{"compound": "Ca2 O8 Sn1 Ti2", "space_group": "C2/m", "system": "ε = +3% along [001], all other strain components zero", "method": "r²SCAN", "remark": "doubtful: two programs disagree under PBEsol", "ΔE vs. the undeformed cell [meV per atom]": 9.284}